Ta [Im-3m], uniaxial tension along [100] superimposed on a constant hydrostatic tensile stress of 2 GPa, other stress components relaxed, stress and strain relative to the hydrostatic state by DFT-r2SCAN => min. Ta-Ta distance at max. stress (neighbors defined at zero strain) 2.94 Å, max. Ta-Ta interatomic distance at max. stress (zero-strain neighbor list) 3.86 Å